Calculated properties

When HfO8Zr3 (#38) (+3% biaxial strain in the (010) plane, other dimensions held) is calculated with PET-OMat-S (machine-learned potential), the strain energy per atom is 20.42 meV/atom and the half-trace of the in-plane stress tensor (compression negative) is 8.420 GPa.

We ran r²SCAN+rVV10 on SeTe3W2 (#156) and found that its formation enthalpy is -0.2 eV atom⁻¹.

When EuPbS2 (#166) (-4.5% biaxial strain in the (0001) plane) is calculated with SevenNet-l3i5 (machine-learned potential), the strain energy per atom is 26.74 meV/atom and the half-trace of the in-plane stress tensor (compression negative) is -3.722 GPa.

When CdZnTe2 (Cm) is calculated with DFT (r2SCAN), the unit-cell parameter a is 16.57 Å, the unit-cell edge length b is 4.458 Å, the cell parameter along the c axis is 7.767 Å, the theoretical density is 5.651 g cm⁻³, the mean nearest-neighbour (NN) spacing is 2.700 Å and the interaxial angle β in the conventional cell is 117.5 deg.

When FeNi3Pd2 (#99) is calculated with MACE-MPA-0 (machine-learned potential), the formation enthalpy is 0.0 eV atom⁻¹.

When TiCo6Si2Ge4 (P-6m2) is calculated with optB88-vdW, the formation enthalpy is -0.3 eV atom⁻¹.

We ran CHGNet 0.3.0 (machine-learned potential) on O6Si2Sn (#5) (-1.5% biaxial strain in the (001) plane) and found that its strain energy per atom is 0.505 meV/atom and its half-trace of the in-plane stress tensor (compression negative) is -0.412 GPa.

When CdCl5Cs3 (#140) is calculated with SevenNet-l3i5+D3(BJ) (machine-learned potential) (remark: without LO-TO splitting), the top zone-centre optical mode is 267 1/cm.